Simulation summary

Crystal & System & Method & Result \\
\hline
gaseous La(NHMe)3 & name: tris(methylamido)lanthanum & ωB97X-D3(BJ) & Hirshfeld charge on the La atom 0.88 e; Hirshfeld charge on each methylamido ligand -0.29 e \\
gaseous LaCp2Br & name: bromobis(cyclopentadienyl)lanthanum & ωB97X-D3(BJ) & Hirshfeld charge on the La atom 0.67 e; Hirshfeld charge on each cyclopentadienyl ligand -0.15 e; Hirshfeld charge on the Br atom -0.37 e \\
gaseous LaH(tBu)2⁻ & doublet, rearranged, anion of: bis(tert-butyl)hydridolanthanum & ωB97X-D3(BJ) & Hirshfeld charge on the La atom 0.08 e; Hirshfeld spin population on the La atom 0.85 \\